Computed values

Ni2BH in #140 / r2SCAN / mass density 7.64 g/cc / energy relative to the most stable decomposition products 114 meV atom⁻¹ / atomisation energy per atom 4.56 eV atom⁻¹ / density of states at the Fermi level 0.19 per eV per atom
HfNiSi2 in #129 / r2SCAN / mass density 8.26 g/cc / energy relative to the most stable decomposition products 89 meV atom⁻¹ / atomisation energy per atom 5.71 eV atom⁻¹ / density of states at the Fermi level 0.52 per eV per atom
CsCuMnF6 in #2 / r²SCAN+U / mass density 4.32 g/cc / energy relative to the most stable decomposition products -9 meV atom⁻¹
ThVB4 in #65 / r2SCAN / mass density 8.19 g/cc / energy relative to the most stable decomposition products 0 meV atom⁻¹ / atomisation energy per atom 6.61 eV atom⁻¹ / density of states at the Fermi level 0.09 per eV per atom
Hf5Ga3 in #193 / r2SCAN / mass density 11.74 g/cc / energy relative to the most stable decomposition products -13 meV atom⁻¹ / atomisation energy per atom 5.55 eV atom⁻¹ / density of states at the Fermi level 0.67 per eV per atom
BaLa2Te4 in #122, without spin polarization / r²SCAN+rVV10 / mass density 6.40 g/cc / atomisation energy per atom 4.92 eV atom⁻¹
Y3GaGe in #62 / r2SCAN / mass density 5.45 g/cc / energy relative to the most stable decomposition products 37 meV atom⁻¹ / atomisation energy per atom 4.59 eV atom⁻¹ / density of states at the Fermi level 0.22 per eV per atom
zinc tungsten oxide in #216 / PBE / mass density 3.28 g/cc / energy relative to the most stable decomposition products -43 meV atom⁻¹ / atomisation energy per atom 5.63 eV atom⁻¹ [expt.: ZnWO4 (sanmartinite (wolframite type), P2/c): density = 7.872 g/cm³ (298 K, X-ray density, X-ray diffraction)]
LiSrAs in #194 / PBE / mass density 3.91 g/cc / energy relative to the most stable decomposition products -62 meV atom⁻¹ / atomisation energy per atom 3.10 eV atom⁻¹
Cs2VO3 in Cmcm / r²SCAN+U / mass density 5.21 g/cc / energy relative to the most stable decomposition products 50 meV atom⁻¹
AlTcI3Cl4 in #186 / r²SCAN+rVV10 / mass density 4.07 g/cc / energy relative to the most stable decomposition products 47 meV atom⁻¹ / atomisation energy per atom 3.23 eV atom⁻¹
MnTi7Ta2O20 in #65 / r²SCAN+U / mass density 5.47 g/cc / energy relative to the most stable decomposition products 22 meV atom⁻¹
KAgO2 in #63 / r²SCAN+rVV10 / mass density 4.16 g/cc / energy relative to the most stable decomposition products 27 meV atom⁻¹ / atomisation energy per atom 3.24 eV atom⁻¹
MoOTe in #129 / r²SCAN+rVV10 / mass density 7.62 g/cc / energy relative to the most stable decomposition products 372 meV atom⁻¹ / atomisation energy per atom 4.64 eV atom⁻¹ / density of states at the Fermi level 0.42 per eV per atom
Rb2NbF6 in #164 / PBE / mass density 3.83 g/cc / energy relative to the most stable decomposition products -20 meV atom⁻¹ / atomisation energy per atom 4.71 eV atom⁻¹
manganous oxide in #14 / r²SCAN+U / mass density 4.23 g/cc [expt.: MnO (manganosite, Fm-3m): density = 5.4 g/cm³]
Au2MnGa in #139 / r2SCAN / mass density 13.07 g/cc / energy relative to the most stable decomposition products 60 meV atom⁻¹ / atomisation energy per atom 3.45 eV atom⁻¹ / density of states at the Fermi level 0.25 per eV per atom
UMoC2 in Pnma / PBE / mass density 11.86 g/cc / energy relative to the most stable decomposition products -126 meV atom⁻¹ / atomisation energy per atom 7.40 eV atom⁻¹ / density of states at the Fermi level 0.61 per eV per atom
FeCo2Ir2 in #166 / r2SCAN / mass density 14.65 g/cc / energy relative to the most stable decomposition products 102 meV atom⁻¹ / atomisation energy per atom 5.67 eV atom⁻¹ / density of states at the Fermi level 0.85 per eV per atom
BaAlGeBi in I4/mmm / r2SCAN / mass density 6.31 g/cc / energy relative to the most stable decomposition products 36 meV atom⁻¹ / atomisation energy per atom 3.52 eV atom⁻¹ / density of states at the Fermi level 0.20 per eV per atom
ScMgAg in #123 / r2SCAN / mass density 4.75 g/cc / atomisation energy per atom 3.02 eV atom⁻¹ / density of states at the Fermi level 0.55 per eV per atom
ReOs in #187 / PBE / mass density 21.44 g/cc / energy relative to the most stable decomposition products -12 meV atom⁻¹ / atomisation energy per atom 8.21 eV atom⁻¹ / density of states at the Fermi level 0.65 per eV per atom
Na2CdS2 in #45 / r2SCAN / mass density 3.08 g/cc / energy relative to the most stable decomposition products 36 meV atom⁻¹ / atomisation energy per atom 2.91 eV atom⁻¹
lithium nickel vanadate in #91 / r²SCAN+U / mass density 4.36 g/cc / energy relative to the most stable decomposition products -7 meV atom⁻¹ [expt.: LiNiVO4 (spinel, Fd-3m): density = 4.328 g/cm³ (X-ray density)]
sodium orthothioborate in #15 / PBE / mass density 1.95 g/cc / atomisation energy per atom 3.63 eV atom⁻¹
CsBaVS4 in #11 / PBE / mass density 3.26 g/cc / energy relative to the most stable decomposition products -90 meV atom⁻¹ / atomisation energy per atom 4.33 eV atom⁻¹
SrAg2O4 in I41/a / r2SCAN / mass density 6.34 g/cc / energy relative to the most stable decomposition products -64 meV atom⁻¹ / atomisation energy per atom 3.81 eV atom⁻¹
AuSiP in #160 / r²SCAN+rVV10 / mass density 7.07 g/cc / energy relative to the most stable decomposition products -92 meV atom⁻¹ / atomisation energy per atom 4.27 eV atom⁻¹
strontium monoxide in #156 / r2SCAN / mass density 4.50 g/cc / energy relative to the most stable decomposition products 159 meV atom⁻¹ / atomisation energy per atom 5.13 eV atom⁻¹ [expt.: SrO (Fm-3m): cohesive energy = 247 kcal/mol (298 K); SrO (cubic, Fm-3m): density = 4.99 g/cm³ (single crystal, 300 K)]
YThW2N6 in Imm2 / PBE / mass density 10.41 g/cc / energy relative to the most stable decomposition products -50 meV atom⁻¹ / atomisation energy per atom 6.93 eV atom⁻¹ / density of states at the Fermi level 0.16 per eV per atom
TiBrCl2 in #63 / r²SCAN+U+rVV10 / mass density 3.16 g/cc / energy relative to the most stable decomposition products 29 meV atom⁻¹
GdLuPb in #194 / r2SCAN / mass density 10.62 g/cc / energy relative to the most stable decomposition products 119 meV atom⁻¹ / atomisation energy per atom 4.19 eV atom⁻¹ / density of states at the Fermi level 0.52 per eV per atom